MFM capacitor at V = 0 (film: Pca21 ZrO₂ (111), both electrodes: Ru (0001)), 6 cation planes thick, hcp Ru strained to fit the film, abrupt single-domain model, polarization counted from cubic fluorite, with 1/2 O added for each outermost cation at its top interface, polarized toward the top interface
functional: PBEsol on r2SCAN+rVV10 geometries
remark: not checked against measurements
out-of-plane electric field in the film (negative when opposite to the polarization): 3.1 MV/cm

free-standing (110)-cut membrane of rutile-structured TiO₂ (P42/mnm) comprising 4 cationic layers, 2×1, N-substituted faces, 1 × (2 N in place of 3 O) on each side per 38 Å² cell
functional: r2SCAN+rVV10
remark: not checked against measurements
interlayer spacing between cation layers 1 and 2 (numbered from the surface, averaged over both faces): 3.170 Å
interlayer spacing between cation layers 2 and 3 (numbered from the surface, averaged over both faces): 3.276 Å

monoclinic HfO2 in P21/c, N on O's site next to Zr on Hf's site, charge +2, spin 1/2, on the O site with 3 Hf at a mean 2.08 Å, about C1 symmetry, nucleus: Hf with 7 O at 2.03 to 2.26 Å, 3.1 Å from the atom with the most spin
functional: HSE06
remark: the isotropic part lacks core polarization
smallest-magnitude principal value of the ¹⁷⁷Hf hyperfine tensor: 22.4 MHz
¹⁷⁷Hf principal hyperfine coupling constant (middle by magnitude): 22.7 MHz
¹⁷⁷Hf A-tensor eigenvalue of largest magnitude: 30.5 MHz

RuTi in Pm-3m, vacancy-mediated migration of In, on the Ti sublattice, in a pair with one Ti vacancy
functional: r2SCAN
remark: not checked against measurements; an upper bound; activation energies built on it missed their lab check
activation energy for migration in three dimensions: 2.59 eV
peak energy of the highest impurity–vacancy exchange step, measured from the most strongly bound impurity–vacancy pair: 2.41 eV

amorphous Ga-Zn-O with Ga:Zn = 5:1, O atom (bonded to 2 Ga and 1 Zn; 3.09 Å from the defect) at an O vacancy holding one H (charge +1; as H on metal; the missing O was bonded to 3 Ga; nearest metals Ga at 1.7 Å, Ga at 1.8 Å, Ga at 2.6 Å, Ga at 3.3 Å and Ga at 3.4 Å)
functional: r2SCAN
remark: not checked against measurements; a learned potential made the glass; includes a lasting rearrangement of the glass; without the cell's charged background, about 0.2 eV higher per unit of positive charge; with the core hole its sign may differ
ΔEB(O 1s, initial state) with respect to the pristine-film O average: 0.49 eV
ΔEB(O 1s, initial state) with respect to the same site in the defect-free cell: -0.09 eV

C in Fd-3m, point defect Ag_{C}, charge +1, spin 1, about C3v symmetry, nucleus: C with 4 C at 1.48 to 1.56 Å, 1.48 Å from the atom with the most spin, mean of 6 alike
functional: HSE06
A(¹³C) principal value (smallest in magnitude): -6.06 MHz
principal ¹³C hyperfine coupling constant of intermediate magnitude: -7.93 MHz
principal ¹³C hyperfine coupling constant of largest magnitude: -9.22 MHz
core-polarization contribution to the ¹³C isotropic hyperfine coupling constant: 0.44 MHz

Ni₃Si in Pm-3m, point defect Feᵢ
functional: optB86b-vdW on r2SCAN geometries
remark: not checked against measurements; it pushes an atom of Ni off its site
Fe defect formation energy (reference: elemental bulk Fe): 3.86 eV

a single B adatom on Mo(100)
functional: transition-state theory on PBEsol
remark: the same calculation in r2SCAN+rVV10 missed its lab check on barriers; the prefactor is assumed, and may be tenfold off
per-path rate constant for hopping in the lowest-barrier direction at 25 °C: 5.7e-18 s⁻¹
per-path rate constant for hopping in the lowest-barrier direction at 100 °C: 7.8e-12 s⁻¹
per-path rate constant for hopping in the lowest-barrier direction at 250 °C: 8.3e-05 s⁻¹
per-path rate constant for hopping in the lowest-barrier direction at 400 °C: 0.70 s⁻¹